First-principles data

* (111) CaF2 surface, reaction Ca* + 2 F* + 2 Si(CH3)3(OCH3)(g) → Ca vacancy + Ca(OCH3)2(g) + 2 SiF(CH3)3(g) at a top Ca atom (originally bonded to 7 F), 1.52 nm² cell: rev-vdW-DF2//r2SCAN+rVV10 (remark: r2SCAN+rVV10 missed its lab check on which materials etch) ΔE_rxn per atom removed (overall reaction) 6.21 eV
* a-Ga-Zn-O (cation ratio Ga:Zn = 5:1), Zn atom (bonded to 4 O; 3.58 Å from the defect) at an O vacancy holding one H (charge -1; as H on metal; the missing O was bonded to 3 Ga; nearest metals Ga at 1.6 Å, Ga at 1.7 Å, Ga at 2.2 Å, Ga at 3.2 Å and Ga at 3.3 Å): r2SCAN meta-GGA (remark: such values missed their lab check; a learned potential made the glass; metals trap two of the electrons) ⁶⁷Zn quadrupolar coupling constant C_Q -26.0 MHz, quadrupolar asymmetry parameter ηQ 0.48
* amorphous HfO2 with 6.7 F/nm², ligand transfer F* + GeCl4 → Cl* + GeFCl3, which hands Cl to a top Hf atom (originally bonded to 5 F and 1 O), 1.19 nm² cell: HSE06-D3(BJ)//r2SCAN+rVV10 (remark: r2SCAN+rVV10 missed its lab check on barriers; one patch of a glass that a learned potential made; the barrier may be largely the molecule's release from another site; the surface is metastable, as it has a lower form) activation energy from the adsorbed state 0.99 eV, transition-state energy vs. reactants at infinite separation 0.16 eV, Ea,rev (from the adsorbed products) 0.46 eV, Ea,overall (largest rise from any state to a later one, incl. desorption) 1.14 eV
* bare (10-10)-oriented GaN surface, ordered monolayer of the carboxylic acid C7H5F9O2 (R-COOH → RCOO* + H*, R = 1H,1H,2H,2H-perfluorohexyl, H* on a surface anion): BEEF-vdW on rev-vdW-DF2 geometries (remark: not checked against measurements; a small difference, which magnifies errors) energy change per molecule added on taking the packing density from 2.03 to 2.43 per nm² (negative if energy is released) -3.4 eV, energy change per molecule added on taking the packing density from 2.43 to 3.04 per nm² (negative if energy is released) -4.2 eV
* α-cristobalite SiO2(101) with a single-silanol surface concentration of 4.9 × 10¹⁴ cm⁻², reaction O-Zr(NEtMe)3* + N2H4 → O-Zr(NEtMe)2(NHNH2)* + HNEtMe (co-reactant's ligand exchange; following O-H* + Zr(NEtMe)4 → O-Zr(NEtMe)3* + HNEtMe; the grafted Zr is bonded to one O and one OH of the surface), 1.63 nm² cell: r2SCAN+rVV10 (remark: other bonds change too) vibrational zero-point energy of the separated products relative to the separated reactants 0.06 eV
* gaseous GaMe(NiPr2), name: (diisopropylamido)(methyl)gallium: binary-encounter-Bethe (BEB) theory on G0W0 levels//ωB97X-D3(BJ) (remark: not checked against measurements) electron collisional ionisation rate coefficient in a Maxwellian plasma with kT_e = 2 eV 1.1e-15 m³/s, electron collisional ionisation rate coefficient in a Maxwellian plasma with kT_e = 3 eV 6.9e-15 m³/s, electron collisional ionisation rate coefficient in a Maxwellian plasma with kT_e = 5 eV 4e-14 m³/s, electron collisional ionisation rate coefficient in a Maxwellian plasma with kT_e = 10 eV 1.9e-13 m³/s
* Ge(111) surface with each topmost Ge atom bonded to one H atom, etch step (*Ge)GeF3 + H2O(g) → *GeH + GeF3(OH)(g) (H2O breaking the last Ge-Ge back bond; once the site has reacted with 2 HF), 1.25 nm² cell: transition-state theory on HSE06-D3(BJ)//r2SCAN+rVV10 (remark: r2SCAN+rVV10 missed its lab check on barriers; its electronic state is in doubt) log10 reaction rate (s⁻¹ per free site, from gas, 1 Torr, 25 °C) -28.1, log10 reaction rate (s⁻¹ per free site, from gas, 1 Torr, 250 °C) -14.5, log10 reaction rate (s⁻¹ per free site, from gas, 1 Torr, 600 °C) -7.1, base-10 logarithm of the first-order rate constant in s⁻¹ for reaction of the adsorbed reactant at 25 °C -23.3, base-10 logarithm of the first-order rate constant in s⁻¹ for reaction of the adsorbed reactant at 250 °C -8.1, base-10 logarithm of the first-order rate constant in s⁻¹ for reaction of the adsorbed reactant at 600 °C 0.0
* amorphous HfAl2O5, one Kr atom, at one cell's bottleneck, in a ring of 1 Al, 4 Hf and 5 O atoms, centred 1.61 Å from the nearest atom of the undisturbed glass, closest contact Kr to Al 2.43 Å: rev-vdW-DF2 on r2SCAN+rVV10 geometries (remark: not checked against measurements; a learned potential made the glass; bonds of the glass change; a lower path may be missing) activation energy for permeation, from the gas phase to the top of the easiest path through the glass 7.36 eV, Ea for diffusion (highest transition state on the easiest route through the glass vs. the most stable site) 5.42 eV
* the reaction AlH(CH3)2* → Al(CH3)2* + H* on Al-terminated θ-CuAl2(001) precovered with 2.2 hfac per nm², 1.83 nm² cell, hfac: hexafluoroacetylacetonate: optB88-vdW//rev-vdW-DF2 (remark: the same calculation in rev-vdW-DF2 missed its lab check on clean surfaces' barriers; the layer has a lower arrangement that the search missed; counts from the reactant's rearranged layer; the search may have missed a lower arrangement of the layer; the clean surface's cell may differ in width) ETS(covered) − ETS(clean), both relative to the gas phase 0.17 eV
* the reaction CH3CH2I* → CH3CHI* + H* on Ru(0001) precovered with 2.0 CH2CHCHCH2 per nm², 1.02 nm² cell: r2SCAN+rVV10//rev-vdW-DF2 (remark: the same calculation in rev-vdW-DF2 missed its lab check on clean surfaces' barriers; an adsorbed state may be short-lived; only an estimate, as no saddle converged; further bonds break past the saddle; the top lies below the separated reactants or products) reverse activation barrier from the separately adsorbed products -0.92 eV
* gaseous CoF3, name: cobalt trifluoride: binary-encounter-Bethe (BEB) theory on Hartree-Fock orbitals with an ωB97M-V threshold (remark: not checked against measurements) total ionization cross section at an incident electron energy of 15 eV 0.0233 Å²
* 4H-SiC in P63mc, As on Si's site next to vanadium (V, which isn't a vacancy) on Si's site, 4H polytype, charge 0, spin 1, on the hexagonal site of Si and the quasi-cubic site of Si, about Cs symmetry, nucleus: Si with 4 C at 1.84 to 1.90 Å, 3.09 Å from the atom with the most spin, mean of 2 alike: HSE06 hybrid DFT (remark: the isotropic part lacks core polarization) isotropic ²⁹Si hyperfine parameter A_iso -14.4 MHz, axial spin-dipolar term b of the ²⁹Si A-tensor (A∥ = a_iso + 2b) -0.84 MHz
* hafnium diboride in P6/mmm, Pt dissolved, rich limits set by the pure elements or spontaneous vacancies, ignoring other compounds: optB86b-vdW on r2SCAN geometries (remark: not checked against measurements; may not be converged with the cell's size; this route is in doubt) equilibrium Ea for interstitial diffusion from the ground-state site, Hf-rich 10.11 eV, equilibrium Ea for interstitial diffusion from the ground-state site, B-rich 10.05 eV
* a-In-Zn-O (cation ratio In:Zn = 2:1), O atom (bonded to 2 In and 1 Zn; to 3 In and 1 Zn without the defect; 1.77 Å from the defect) at interstitial H (charge +1; as a hydroxyl; nearest metals Zn at 2.4 Å, In at 2.6 Å, In at 2.7 Å, In at 2.7 Å and Zn at 3.0 Å): LAK on r2SCAN geometries (remark: such values missed their lab check; a learned potential made the glass; includes a lasting rearrangement of the glass) ¹⁷O quadrupole coupling C_Q (eQV_zz/h) 3.71 MHz
* diamond cubic silicon, substitutional aluminum neighboring a carbon interstitial defect, net spin 0 μB at charge +1 and 1 μB at charge 0, in a metastable form at charge 0: HSE06 hybrid DFT (remark: it has rearranged away from the named sites; the same atoms are lower as another defect; such values missed their lab check) PL band width W(0 K) for electron capture by the +1 state 0.09 eV, PL band width W(0 K) for hole capture by the 0 state 0.08 eV
* the reaction Ti(CH3CH(CH3)O)3(CH3C(CH3)O)* → Ti(CH3CH(CH3)O)3* + CH3C(CH3)O* on Si/Ti-terminated Ti5Si3(0001): r2SCAN+rVV10//rev-vdW-DF2 (remark: the same calculation in rev-vdW-DF2 missed its lab check; run without spin, with rev-vdW-DF2's change with spin added; the program warned about an electronic state) activation energy (Ea) relative to the adsorbed reactant state 0.32 eV